Compound & Space group & Case & Method & Remark & Result \\
\hline
KLiCu$_2$Br$_4$(001) & I222, orthorhombic & 4.2-Å-thick slab & r²SCAN & - & electron affinity 2.4 eV \\
CrMnSe$_4$ & - & point defect Va$_{\mathrm{Mn}}$[0] in a sheet, 36-atom simulation cell & GAM & - & work function 5.4 eV \\
CdHg$_3$Se$_3$Te & R3m, rhombohedral & point defect As$_{\mathrm{Te}}$, substitution level 1/4 & r2SCAN+rVV10 & doubtful & net spin moment of the cell 0.453 μB; largest spin moment on one atom 0.061 μB \\
phosphonium bromide & P4/nmm, tetragonal & point defect H$_{\mathrm{i}}$[0], 48-atom simulation cell & rVV10 & - & computed gap between filled and empty levels 1.276 eV \\